zinc-blende SiGe (space group F-43m), vacancy of Ge, an ordered alloy, charge -2, spin 1, about D2d symmetry, nucleus: Ge with 4 Si at 2.40 to 2.43 Å, 2.43 Å from the atom with the most spin, mean of 8 alike by DD-PBE0 on HSE06 geometries (remark: a lower, rearranged state exists; the state is in doubt; the isotropic part lacks core polarization) => isotropic ⁷³Ge hyperfine constant -1.92 MHz, ⁷³Ge anisotropic hf coupling A_aniso (A∥ = A_iso + 2A_aniso) -0.53 MHz
diamond-cubic germanium (space group #227), defect pair of a monovacancy and boron on a lattice site, at the measured lattice, charge 0, spin 1/2, about Cs symmetry, nucleus: Ge with 3 Ge at 2.45 to 2.47 Å, with the most spin by PBEsol on HSE06 geometries (remark: sensitive to the k-mesh; rough, as it's sensitive to the k-mesh; the isotropic part lacks core polarization) => isotropic ⁷³Ge hyperfine constant -135 MHz, ⁷³Ge anisotropic hf coupling A_aniso (A∥ = A_iso + 2A_aniso) -12.9 MHz